Computed values

amorphous SiO2 surface bearing 1.4 free OH groups per square nanometer, etch step (*O)2Si(OH)2 + H2O(g) → (*O)Si(OH)3 + *OH (H2O breaking the Si-O back bond; once the site has reacted with 1 H2O), at the silicon atom originally bound to oxygen at 1.61, 1.63, 1.63 and 1.64 Å, with the 1.61 Å bond being cleaved, 1.45 nm² slab model | transition-state theory on RPBE//r²SCAN+rVV10 (remark: r2SCAN+rVV10 missed its lab check on barriers; one patch of a glass that a learned potential made; one site of one small amorphous model; the surface is metastable, as it has a lower form) | log10 reaction rate (s⁻¹ per free site, from gas, 1 Torr, 25 °C): -25.6 | log10 reaction rate (s⁻¹ per free site, from gas, 1 Torr, 250 °C): -14.0 | log10 reaction rate (s⁻¹ per free site, from gas, 1 Torr, 600 °C): -7.7
H/Si(110) at a coverage of one H on every top-layer Si atom, etch step (*Si)(*SiH)Si(OH)2 + HF(g) → (*Si)SiF(OH)2 + *SiH2 (HF breaking the Si-Si chain bond; once the site has reacted with 1 H2O), in-plane cell area of 1.25 nm² | transition-state theory on RPBE//r²SCAN+rVV10 (remark: r2SCAN+rVV10 missed its lab check on barriers) | log10 reaction rate (s⁻¹ per free site, from gas, 1 Torr, 25 °C): -20.2 | log10 reaction rate (s⁻¹ per free site, from gas, 1 Torr, 250 °C): -10.4 | log10 reaction rate (s⁻¹ per free site, from gas, 1 Torr, 600 °C): -5.0 | decadic logarithm of the barrier-crossing rate constant in s⁻¹ from the adsorbed state at 25 °C: -14.2 | decadic logarithm of the barrier-crossing rate constant in s⁻¹ from the adsorbed state at 250 °C: -2.7
H/Ge(111) at a coverage of one H on every top-layer Ge atom, etch step (*Ge)GeF3 + HCl(g) → *GeH + GeClF3(g) (HCl breaking the last Ge-Ge back bond; once the site has reacted with 2 HF), in-plane cell area of 1.25 nm² | transition-state theory on r²SCAN+rVV10 (remark: this method missed its lab check on barriers) | log10 reaction rate (s⁻¹ per free site, from gas, 1 Torr, 25 °C): -21.2 | log10 reaction rate (s⁻¹ per free site, from gas, 1 Torr, 250 °C): -10.7 | log10 reaction rate (s⁻¹ per free site, from gas, 1 Torr, 600 °C): -5.0 | decadic logarithm of the barrier-crossing rate constant in s⁻¹ from the adsorbed state at 25 °C: -16.6 | decadic logarithm of the barrier-crossing rate constant in s⁻¹ from the adsorbed state at 250 °C: -4.2 | decadic logarithm of the barrier-crossing rate constant in s⁻¹ from the adsorbed state at 600 °C: 2.5
β-Si3N4(0001) with 6.0 NH2 and 6.0 NH per nm², etch step (*N)TiF3 + HCl(g) → *NH + TiClF3(g) (HCl breaking the last Ti-N back bond; once the site has reacted with 2 HF; Ti in place of the reacting Si atom; the site also has a dative bond to *NH; the site also has a dative bond to *NH2), 1.50 nm² cell | transition-state theory on HSE06-D3(BJ)//r²SCAN+rVV10 (remark: r2SCAN+rVV10 missed its lab check on barriers; a higher saddle may lie on the way; a lower path may exist; the reference surface relaxed to a lower form) | log10 reaction rate (s⁻¹ per free site, from gas, 1 Torr, 600 °C): -14.9